Calculated properties

With ωB97M-V/SMD//B3LYP-D4, we obtain for the second transition state in the aqueous cleavage of the Si-N bond of Si(NH2)3-NH2 (a cluster model of silicon nitride) by acid hydrolysis with H3O⁺ (6 further explicit waters, etchant at 1 mol/L, associative path; at this point: H transfer) a Si(central)–N(leaving) Wiberg index of 0.39, a central Si atomic charge (IAO) of 1.72 e and a leaving N atom charge (IAO) of -0.77 e. Calculations on the fourth transition state for breaking the Si-N bond of Si(NHSiH$_{3}$)F$_{2}$-NHSiH$_{3}$ by HF in water, with Si(NHSiH$_{3}$)F$_{2}$-NHSiH$_{3}$ as a cluster model of silicon nitride (3 further explicit waters, etchant at 1 mol/L, associative path; at this point: Si-N breaks) with ωB97M-V/SMD//B3LYP-D4 yield a Si(central)–N(leaving) Wiberg index of 0.09, a central Si atomic charge (IAO) of 1.95 e and a leaving N atom charge (IAO) of -1.01 e. With ωB97M-V/SMD//B3LYP-D4, we obtain for the fifth intermediate in the aqueous cleavage of the Si-N bond of SiF3-NHSiF3 (a cluster model of silicon nitride) by water (helped by H3PO4) (3 further explicit waters, etchant at 1 mol/L, associative path; at this point: adduct) a Si(central)–N(leaving) Wiberg index of 0.35, a central Si atomic charge (IAO) of 2.03 e, a leaving N atom charge (IAO) of -1.00 e and a Si-O Wiberg bond order (new bond) of 0.75. Calculations on the second intermediate in the aqueous cleavage of the Si-N bond of Si(NHSiH3)(OH)2-NHSiH3 (a cluster model of silicon nitride) by HF2⁻ with NH4⁺ (3 further explicit waters, etchant at 1 mol/L, its parts already together, associative path; at this point: adduct) with ωB97M-V/SMD//B3LYP-D4 yield a Si(central)–N(leaving) Wiberg index of 0.41, a central Si atomic charge (IAO) of 1.84 e, a leaving N atom charge (IAO) of -0.95 e and a Si-F Wiberg bond order (new bond) of 0.49. Calculations on the seventh transition state in the aqueous cleavage of the Si-N bond of Si(NH2)F2-N(SiH3)2 (a cluster model of silicon nitride) by water (helped by NH3) (3 further explicit waters, etchant at 1 mol/L, associative path; at this point: Si-N breaks) with ωB97M-V/SMD//B3LYP-D4 yield a Si(central)–N(leaving) Wiberg index of 0.16, a central Si atomic charge (IAO) of 1.91 e and a leaving N atom charge (IAO) of -1.14 e. With ωB97M-V/SMD//B3LYP-D4, we obtain for TS1 of aqueous Si-N scission by H$_{2}$F$_{3}$⁻ (silicon nitride modeled as the cluster Si(NHSiH$_{3}$)$_{2}$(NH$_{2}$)-NH$_{2}$) (3 further explicit waters, etchant at 1 mol/L, associative path; at this point: Si-F forms) a Si(central)–N(leaving) Wiberg index of 0.55, a central Si atomic charge (IAO) of 1.76 e, a leaving N atom charge (IAO) of -0.78 e and a Wiberg bond index of the forming Si–F bond of 0.12. With ωB97M-V/SMD//B3LYP-D4, we obtain for the second transition state in the aqueous cleavage of the Si-N bond of Si(NH2)F2-NHSiH3 (a cluster model of silicon nitride) by HO2⁻ (keeping its O-O bond) (3 further explicit waters, etchant at 1 mol/L, associative path; at this point: H transfer) a Si(central)–N(leaving) Wiberg index of 0.74, a central Si atomic charge (IAO) of 1.87 e and a leaving N atom charge (IAO) of -1.18 e.